Task: estimate the r²SCAN+rVV10 result for a parallel bilayer of CdCl2 on SnSe2 with its upper layer shifted 5/6 of the cell's long diagonal from AbC CaB stacking (sites lettered from the bottom, anions in capitals, strained to a common lattice, AbC AbC is at 1/3) (remark: not checked against measurements).
Answer: ΔE relative to AbC AbC stacking 39.63 meV per unit cell, vertical distance between the nearest atomic planes of adjacent layers 3.521 angstrom and electrostatic potential jump from the vacuum below to the vacuum above 42.3 mV

Q: What does LDA give for parallel bilayer MgI$_{2}$ with AbC BcA stacking (sites lettered from the bottom, anions in capitals) (remark: not checked against measurements)?
A: The ΔE relative to AbC AbC stacking is 3.77 meV per unit cell, the vertical distance between the nearest atomic planes of adjacent layers is 3.404 angstrom, the interlayer shear mode of rigid layers is 12.8 cm^-1 and the rigid-layer LBM frequency is 26.3 cm^-1.

Q: What does rev-vdW-DF2 give for a parallel bilayer of CdI2-type ZnBr2 on ZrSe2 midway between AbC AbC and AbC BcA stacking (sites lettered from the bottom, anions in capitals, strained to a common lattice) (remark: not checked against measurements; sensitive to the choice of valence shells)?
A: The ΔE relative to AbC AbC stacking is 19.53 meV per unit cell and the vertical distance between the nearest atomic planes of adjacent layers is 3.259 angstrom.